r²SCAN with semicore states predicts that an O atom (bonded to 1 Ga and 2 Zn at 1.79 to 1.97 Å) in amorphous InGaZnO₄ generated with a cooling rate of 3 K/ps (defect-free, quenched sample 4) (remark: such values missed their lab check; a learned potential made the glass) has a quadrupole coupling C_Q of ¹⁷O of 5.31 MHz.